The reaction SiH3CH3(g) → SiH2CH3* + H* (dissociative adsorption) at the two atoms of one dimer (bare Si and bare Si) on clean strained-Si (001) surface (2×1, +3.0% in-plane strain) (2.51 nm² cell) was studied in transition-state theory on RPBE//r²SCAN+rVV10 (remark: r2SCAN+rVV10 missed its lab check on barriers), where its log10 of the rate of crossing the barrier in s⁻¹ (from the gas at 1 Torr, per free site, 400 °C) equals 0.0, its log10 of the rate of crossing the barrier in s⁻¹ (from the gas at 1 Torr, per free site, 600 °C) equals 0.4, its log10 of the rate of crossing the barrier in s⁻¹ (from the gas at 1 Torr, per free site, 800 °C) equals 0.8 and its log10 of the rate of crossing the barrier in s⁻¹ (from the gas at 1 Torr, per free site, 1000 °C) equals 1.0.

the gas-phase ion-pair formation e⁻ + ZnMe(hmds) → ZnMe⁺ + hmds⁻ + e⁻ (hmds: bis(trimethylsilyl)amido) was studied in ωB97M-V//ωB97X-D3(BJ) (remark: not checked against measurements), where its thermochemical threshold energy at 0 K equals 8.72 eV.

a free-standing (100) film of 8 cation layers cut from tetragonal (P42/nmc) ZrO2 (indexed on a 3.6 × 3.6 × 5.2 Å cell, 1×2 cell, bare) was studied in r²SCAN on r²SCAN+rVV10 geometries (remark: not checked against measurements; it may have no barrier to the lower form; only metastable), where its surface energy (mean of both faces) equals 1.56 J/m², its energy relative to the bulk monoclinic (P21/c) phase equals 534.7 meV per cation and its magnitude of the difference between its faces' vacuum levels equals 0.42 eV.

The Hf(i) defect in HfSi in Pnma was studied in RPBE (remark: not checked against measurements; its lowest form is Hf on Si's site plus Si interstitial), where its effective formation energy (stoichiometric crystal at 300 °C) equals 7.37 eV and its binding energy (positive if they attract) (Hf on Si's site and Si interstitial) equals 1.94 eV.

Within rev-vdW-DF2//r²SCAN+rVV10, Mo(CO)6 adsorbed on a full inhibitor layer of methanesulfonic acid (bound by MeSO3H + OH* → CH3SO3* + H2O; 3.6 per nm²) on amorphous Al2O3 with 7.2 OH per nm² (1.11 nm² cell) (remark: not checked against measurements; one patch of a glass that a learned potential made; the slab has a lower form) is found to have a molecular adsorption energy (negative if bound) of -0.32 eV.

cleavage of the W(OH)–OH bond in gas-phase W(OH)2 was studied in B2GP-PLYP-D3(BJ)//ωB97X-D3(BJ) (remark: not checked against measurements; a ground state's spin is unsure), where its bond dissociation energy at 0 K equals 5.52 eV.

Within PBEsol on HSE06 geometries, the O(i) defect in baddeleyite-type HfO2 (charge +1, spin 1/2, about C1 symmetry, nucleus: O with 3 Hf at 2.05 to 2.13 Å and 1 O at 2.30 Å, 2.3 Å from the atom with the most spin) is found to have an isotropic ¹⁷O hyperfine coupling a of -17.4 MHz, an axial ¹⁷O hyperfine coupling b (A∥ = a + 2b) of -18.2 MHz, a quadrupole coupling eQVzz/h of ¹⁷O of 1.09 MHz and a net spin on the atom (in its Voronoi cell) of 0.113 electrons.

Within ωB97M-V//ωB97X-D3(BJ), the gas-phase ion-pair formation e⁻ + AlH(SMe) → Al(SMe)⁺ + H⁻ + e⁻ (remark: not checked against measurements) is found to have a thermochemical threshold energy at 0 K of 9.13 eV.